Simulation summary

thiophene adsorbed on amorphous SiO2 with 4.1 Si-CH3 per nm², coverage 0.69 per nm², intact; rev-vdW-DF2//r2SCAN+rVV10 (remark: not checked against measurements; one small patch, and a learned potential made the glass); ΔE_ads (negative means binding) -0.52 eV
EtNH2 adsorbed on Si(100)-(2×1), with one H on each dimer atom, coverage 0.85 per nm², intact; ωB97M-V//r2SCAN+rVV10 (remark: not checked against measurements); ΔE_ads (negative means binding) -0.39 eV
OH on θ = 0.5 ML O (threefold hollows, 2×1) on Mo(110), coverage 0.89 per nm², intact; RPBE (remark: not checked against measurements); ΔE_ads (negative means binding) -3.58 eV
HNMe2 adsorbed on bare monoclinic HfO2(-111), coverage 0.76 per nm², intact; RPA@PBEsol//r2SCAN+rVV10 (remark: not checked against measurements); ΔE_ads (negative means binding) -1.56 eV
adsorbed Al(C2H5)3 on NiAl(110) (mixed Al/Ni termination, C2H5 precoverage 3.2 nm⁻²), 0.94 nm² cell; RPBE//rev-vdW-DF2 (remark: the same calculation in rev-vdW-DF2 missed its lab check on clean surfaces); binding energy to the surface (negative if bound) 1.24 eV; ΔΔE_ads vs. clean surface (positive = weaker binding) 1.08 eV
AlH(CH3)I adsorbed on Al-terminated γ-TiAl(110); RPBE//rev-vdW-DF2 (remark: the same calculation in rev-vdW-DF2 missed its lab check; some starts fell apart, so it may be short-lived); binding energy to the surface (negative if bound) -1.24 eV; E_f (vs. Al(s), CH4(g), HI(g), H2(g)) -1.14 eV
NH2 adsorbed on hydroxylated anatase TiO2(001), with 4.7 terminal OH per nm², coverage 0.78 per nm², intact; ωB97M-V//r2SCAN+rVV10 (remark: not checked against measurements; the real surface's reconstruction is left out); ΔE_ads (negative means binding) -0.64 eV
BH2OC(CF3)(CHC(CF3)(O)) adsorbed on the Ir(111) surface; optB88-vdW//rev-vdW-DF2 (remark: the same calculation in rev-vdW-DF2 missed its lab check; a bond is so stretched that an adsorbate may be little more than its pieces; some starts fell apart, so it may be short-lived); binding energy to the surface (negative if bound) -1.88 eV; formation energy, gas references BH3, H2O, CH4, HF and H2 6.09 eV
SiH4 on the GaN(10-10) surface, terminated by F on the outermost Ga and H on the outermost N, one per atom, coverage 1.01 per nm², intact; RPBE-D3//r2SCAN+rVV10 (remark: not checked against measurements); ΔE_ads (negative means binding) -0.29 eV
atomic H adsorbed on bare β-Si3N4(0001), coverage 0.67 per nm²; HSE06-D3//r2SCAN+rVV10 (remark: not checked against measurements; the surface is metastable, as it has a lower form); ΔE_ads (negative means binding) -3.34 eV; adsorption energy referenced to half a gas-phase H2 molecule -1.08 eV
CH3(ads) on CH-precovered Ru(0001) with a CH areal density of 13.8 × 10^14 cm⁻², 1.02 nm² cell; rev-vdW-DF2 (remark: this method missed its lab check on clean surfaces); binding energy to the surface (negative if bound) -0.89 eV; ΔΔE_ads vs. clean surface (positive = weaker binding) 1.60 eV
HN(CH3)2 adsorbed on the Al/Co termination of CoAl(110); RPBE//rev-vdW-DF2 (remark: the same calculation in rev-vdW-DF2 missed its lab check); binding energy to the surface (negative if bound) -0.27 eV; ΔEf (vs. CH4(g), NH3(g), H2(g)) 1.92 eV
CO adsorbate on the Si termination of hexagonal MoSi2(10-11); optB88-vdW//rev-vdW-DF2 (remark: the same calculation in rev-vdW-DF2 missed its lab check); binding energy to the surface (negative if bound) -1.34 eV; ΔEf (vs. CH4(g), H2O(g), H2(g)) 1.29 eV
PF3 adsorbed on Co/Si-terminated CoSi2(110); rev-vdW-DF2 (remark: this method missed its lab check); binding energy to the surface (negative if bound) -1.46 eV; ΔEf (vs. HF(g), PH3(g), H2(g)) -2.86 eV
1,3-dimethylimidazol-2-ylidene adsorbed on 4H-SiC(0001), with one OH on each top Si atom, coverage 1.02 per nm², intact; ωB97M-V//r2SCAN+rVV10 (remark: not checked against measurements; an idealized termination; at best metastable, as a reacted form is lower in r2SCAN+rVV10); ΔE_ads (negative means binding) -0.71 eV
bis(1-dimethylamino-2-methyl-2-propoxo)nickel adsorbed on hydroxylated α-Al2O3(0001), with 15.3 bridging OH per nm², coverage 0.73 per nm², intact; ωB97M-V//r2SCAN+rVV10 (remark: not checked against measurements); ΔE_ads (negative means binding) -1.34 eV
SiH4 adsorbate on the silicon-terminated (112) face of tetragonal-phase WSi2; RPBE//rev-vdW-DF2 (remark: the same calculation in rev-vdW-DF2 missed its lab check); binding energy to the surface (negative if bound) 0.10 eV
AlF* on Rh(111); RPBE//rev-vdW-DF2 (remark: the same calculation in rev-vdW-DF2 missed its lab check); binding energy to the surface (negative if bound) -2.78 eV; formation energy (reference species: Al(s), HF(g), H2(g)) -2.72 eV
SiMeCl3 adsorbed on bare TiN(100), coverage 0.86 per nm², intact; rev-vdW-DF2 (remark: the same calculation in r2SCAN+rVV10 missed its lab check; at best metastable, as a reacted form is lower in r2SCAN+rVV10); ΔE_ads (negative means binding) -1.51 eV
TaF3 adsorbed on the Al-terminated Al3Ta(110) surface; RPBE//rev-vdW-DF2 (remark: the same calculation in rev-vdW-DF2 missed its lab check); binding energy to the surface (negative if bound) -2.39 eV; formation energy (reference species: Ta(s), HF(g), H2(g)) -3.29 eV
NH3 adsorbed on Ge(100)-(2×1), with one OH and one H on each dimer, and every OH on the same side of the row, coverage 0.78 per nm², intact; rev-vdW-DF2//r2SCAN+rVV10 (remark: not checked against measurements); ΔE_ads (negative means binding) -0.66 eV
SiCl4 adsorbed at the bare (110) facet of InP, coverage 0.68 per nm², intact; HSE06-D3//r2SCAN+rVV10 (remark: the same calculation in r2SCAN+rVV10 missed its lab check; at best metastable, as a reacted form is lower in r2SCAN+rVV10); ΔE_ads (negative means binding) -0.71 eV
atomic Cl adsorbed on zinc-blende ZnS(110), with one H2S for each top Zn, a third of them split into SH and H, coverage 0.82 per nm²; RPBE-D3//r2SCAN+rVV10 (remark: not checked against measurements; the surface is metastable, as it has a lower form; at best metastable, as a reacted form is lower in r2SCAN+rVV10); ΔE_ads (negative means binding) -1.26 eV; adsorption energy referenced to half a gas-phase Cl2 molecule 0.04 eV
atomic Zn adsorbed on Ni(111); RPBE//rev-vdW-DF2 (remark: the same calculation in rev-vdW-DF2 missed its lab check); binding energy to the surface (negative if bound) -1.06 eV; E_f vs. bulk Zn -0.34 eV
In(acac)3 adsorbed on bare Cu(111), coverage 0.67 per nm², intact; r2SCAN+rVV10 (remark: this method missed its lab check; partly dissociated, with a bond stretched by over 18%; at best metastable, as a reacted form is lower in r2SCAN+rVV10); ΔE_ads (negative means binding) -2.38 eV
NMe3 adsorbed on bare RuAl(110), coverage 1.00 per nm², intact; rev-vdW-DF2 (remark: the same calculation in r2SCAN+rVV10 missed its lab check); ΔE_ads (negative means binding) -1.12 eV
HBr adsorbed on C54-TiSi2(111) with Si termination; optB88-vdW//rev-vdW-DF2 (remark: the same calculation in rev-vdW-DF2 missed its lab check); binding energy to the surface (negative if bound) -0.29 eV
fluorinated m-ZrO2(-111) (18.0 F/nm²) with adsorbed H2S, coverage 0.75 per nm², intact; ωB97M-V//r2SCAN+rVV10 (remark: not checked against measurements; the surface is metastable, as it has a lower form; a bond of the surface opens); ΔE_ads (negative means binding) -0.63 eV
SiHF3 adsorbed on W(110); RPBE//rev-vdW-DF2 (remark: the same calculation in rev-vdW-DF2 missed its lab check; some starts fell apart, so it may be short-lived); binding energy to the surface (negative if bound) 0.15 eV; ΔEf (vs. HF(g), SiH4(g), H2(g)) -3.37 eV
atomic Cl adsorbed on Al-terminated θ-CuAl2(001) precovered with 5.5 Cl per nm², 1.46 nm² cell; r2SCAN+rVV10//rev-vdW-DF2 (remark: the same calculation in rev-vdW-DF2 missed its lab check on clean surfaces); binding energy to the surface (negative if bound) -3.42 eV; ΔΔE_ads vs. clean surface (positive = weaker binding) 0.49 eV
Si(OEt)4 adsorbed on bare NiSi(010), in the setting Pnma, whose b is the shortest axis, coverage 0.44 per nm², intact; rev-vdW-DF2 (remark: not checked against measurements; the thin slab distorts; the surface is metastable, as it has a lower form); ΔE_ads (negative means binding) -1.30 eV
NH3 adsorbed at the bare (100) facet of TiC, coverage 0.82 per nm², intact; rev-vdW-DF2 (remark: the same calculation in r2SCAN+rVV10 missed its lab check); ΔE_ads (negative means binding) -0.88 eV